Computed values

rock-salt magnesia, S_O center, net spin 0 μB at charge +2 and 1 μB at charge +1 by hybrid DFT (HSE06) (remark: one vibration describes it poorly; from an extrapolated curve; such values missed their lab check) -> SHR in charge state +2, from the geometry of charge state +1 20
monoclinic HfO2 (P21/c), As on Hf's site, net spin 0 μB at charge -3 and 1 μB at charge -4 by hybrid DFT (HSE06) (remark: one charge is never the lowest (negative U); the same atoms are lower as another defect; a lower electronic state was found; it has rearranged away from the named sites; one vibration describes it poorly; from an extrapolated curve; such values missed their lab check) -> SHR in charge state -4, from the geometry of charge state -3 120
hexagonal La2O3 (P-3m1), Zn on La's site, net spin 0 μB at charge -1 and 1 μB at charge -2 by DD-r2SCAN (remark: one charge is never the lowest (negative U); one vibration describes it poorly; such values missed their lab check) -> SHR in charge state -1, from the geometry of charge state -2 53, accepting-mode phonon energy ħΩ for charge state -1, along the -1/-2 configuration coordinate 29 meV, accepting-mode phonon energy ħΩ for charge state -2, along the -1/-2 configuration coordinate 19 meV
monoclinic IGZO (P2/m, #10), Va_O center, with its cations ordered, on the O site with 3 In + 1 Zn neighbours at a mean 2.12 Å, net spin 1 μB at charge +1 and 0 μB at charge 0, in a metastable form at charge 0 by DD-r2SCAN (remark: one charge is never the lowest (negative U); one vibration describes it poorly; such values missed their lab check) -> SHR in charge state +1, from the geometry of charge state 0 58, accepting-mode phonon energy ħΩ for charge state +1, along the +1/0 configuration coordinate 19 meV, SHR in charge state 0, from the geometry of charge state +1 41, accepting-mode phonon energy ħΩ for charge state 0, along the +1/0 configuration coordinate 17 meV, photoluminescence linewidth at 0 K for recombination of a valence-band hole with the defect in charge state 0 0.43 eV
orthorhombic disilicon dinitride oxide (Cmc2₁, #36), Va_Si center, net spin 0 μB at charge -2 and 1 μB at charge -3, in a metastable form at charge -3 by DFT (r2SCAN) (remark: a lower electronic state was found; one vibration describes it poorly; such values missed their lab check) -> SHR in charge state -2, from the geometry of charge state -3 24, accepting-mode phonon energy ħΩ for charge state -2, along the -2/-3 configuration coordinate 68 meV, SHR in charge state -3, from the geometry of charge state -2 100, accepting-mode phonon energy ħΩ for charge state -3, along the -2/-3 configuration coordinate 32 meV
beta-Si3N4 (P63/m), B on Si's site next to interstitial H, net spin 1 μB at charge -1 and 0 μB at charge -2, in a metastable form at charge -2 by hybrid DFT (HSE06) (remark: one charge is never the lowest (negative U); it has rearranged away from the named sites; the pair isn't bound at some charges; one vibration describes it poorly; such values missed their lab check) -> SHR in charge state -1, from the geometry of charge state -2 37, accepting-mode phonon energy ħΩ for charge state -1, along the -1/-2 configuration coordinate 53 meV, SHR in charge state -2, from the geometry of charge state -1 16, accepting-mode phonon energy ħΩ for charge state -2, along the -1/-2 configuration coordinate 106 meV, emission linewidth at 0 K for electron capture by the -1 charge state 0.46 eV, photoluminescence linewidth at 0 K for recombination of a valence-band hole with the defect in charge state -2 0.61 eV
α-quartz SiO2 (P3221), Zn on Si's site, net spin 0 μB at charge 0 and 1 μB at charge -1 by DD-r2SCAN (remark: a lower electronic state was found; one vibration describes it poorly; such values missed their lab check) -> SHR in charge state 0, from the geometry of charge state -1 65, accepting-mode phonon energy ħΩ for charge state 0, along the 0/-1 configuration coordinate 52 meV, SHR in charge state -1, from the geometry of charge state 0 300, accepting-mode phonon energy ħΩ for charge state -1, along the 0/-1 configuration coordinate 18 meV
monoclinic zirconium dioxide (P2₁/c, #14), Va_Zr center, net spin 0 μB at charge 0 and 1 μB at charge -1 by hybrid DFT (HSE06) (remark: a lower electronic state was found; one vibration describes it poorly; such values missed their lab check) -> SHR in charge state 0, from the geometry of charge state -1 33, accepting-mode phonon energy ħΩ for charge state 0, along the 0/-1 configuration coordinate 69 meV, accepting-mode phonon energy ħΩ for charge state -1, along the 0/-1 configuration coordinate 31 meV
diamond cubic silicon, Pd_Si-Hᵢ associate, net spin 1 μB at charge 0 and 0 μB at charge -1 by HISS (remark: the spin is unsure; a lower electronic state was found; one vibration describes it poorly; such values missed their lab check) -> SHR in charge state 0, from the geometry of charge state -1 7.8, accepting-mode phonon energy ħΩ for charge state 0, along the 0/-1 configuration coordinate 30 meV, SHR in charge state -1, from the geometry of charge state 0 7.9, accepting-mode phonon energy ħΩ for charge state -1, along the 0/-1 configuration coordinate 24 meV, emission linewidth at 0 K for electron capture by the 0 charge state 0.07 eV, photoluminescence linewidth at 0 K for recombination of a valence-band hole with the defect in charge state -1 0.03 eV
HfZrO4 (Pc), vacancy of Zr, net spin 0 μB at charge 0 and 1 μB at charge -1 by DFT (r2SCAN) (remark: the same atoms are lower as another defect; a lower electronic state was found; one vibration describes it poorly; from an extrapolated curve; such values missed their lab check) -> SHR in charge state -1, from the geometry of charge state 0 120
alpha-Al2O3 (R-3c), interstitial Ru, net spin 2 μB at charge 0 and 1 μB at charge -1 by DD-r2SCAN (remark: the spin is unsure; a lower electronic state was found; one charge is never the lowest (negative U); one vibration describes it poorly; from an extrapolated curve; such values missed their lab check) -> SHR in charge state -1, from the geometry of charge state 0 110
tetragonal hafnium orthosilicate (I4₁/amd, #141), Va_Hf center, net spin 0 μB at charge -2 and 1 μB at charge -3 by HISS (remark: a lower electronic state was found; one charge is never the lowest (negative U); one vibration describes it poorly; such values missed their lab check) -> SHR in charge state -2, from the geometry of charge state -3 34, accepting-mode phonon energy ħΩ for charge state -2, along the -2/-3 configuration coordinate 104 meV, SHR in charge state -3, from the geometry of charge state -2 150, accepting-mode phonon energy ħΩ for charge state -3, along the -2/-3 configuration coordinate 34 meV
wurtzite aluminum nitride (P6₃mc, #186), Sn_Al center, net spin 1 μB at charge 0 and 0 μB at charge -1 by HISS (remark: one charge is never the lowest (negative U); one vibration describes it poorly; such values missed their lab check) -> SHR in charge state 0, from the geometry of charge state -1 34, accepting-mode phonon energy ħΩ for charge state 0, along the 0/-1 configuration coordinate 37 meV, SHR in charge state -1, from the geometry of charge state 0 28, accepting-mode phonon energy ħΩ for charge state -1, along the 0/-1 configuration coordinate 52 meV, photoluminescence linewidth at 0 K for recombination of a valence-band hole with the defect in charge state -1 0.52 eV
wurtzite GaN (P63mc), vacancy of N next to interstitial H, net spin 0 μB at charge +2 and 1 μB at charge +1 by hybrid DFT (HSE06) (remark: one charge is never the lowest (negative U); one vibration describes it poorly; such values missed their lab check) -> SHR in charge state +2, from the geometry of charge state +1 35, accepting-mode phonon energy ħΩ for charge state +2, along the +2/+1 configuration coordinate 33 meV, accepting-mode phonon energy ħΩ for charge state +1, along the +2/+1 configuration coordinate 41 meV, photoluminescence linewidth at 0 K for recombination of a valence-band hole with the defect in charge state +1 0.49 eV
4H-SiC (P63mc), interstitial H, net spin 0 μB at charge +1 and 1 μB at charge 0 by hybrid DFT (HSE06) (remark: one charge is never the lowest (negative U); one vibration describes it poorly; such values missed their lab check) -> SHR in charge state +1, from the geometry of charge state 0 16, accepting-mode phonon energy ħΩ for charge state +1, along the +1/0 configuration coordinate 160 meV, accepting-mode phonon energy ħΩ for charge state 0, along the +1/0 configuration coordinate 75 meV
c-indium(III) oxide, S_O center, net spin 0 μB at charge +4 and 1 μB at charge +3, in a metastable form at charge +4 by HISS (remark: the same atoms are lower as another defect; a lower electronic state was found; one charge is never the lowest (negative U); one vibration describes it poorly; such values missed their lab check) -> SHR in charge state +4, from the geometry of charge state +3 52, accepting-mode phonon energy ħΩ for charge state +4, along the +4/+3 configuration coordinate 47 meV, accepting-mode phonon energy ħΩ for charge state +3, along the +4/+3 configuration coordinate 27 meV